Simulation summary

## tetragonal NdMn$_2$Si$_2$ (100) surface (I4/mmm, no. 139), 3.9 Å thick film
GGA-PBEsol results
net spin moment: 1.85 Bohr magnetons per atom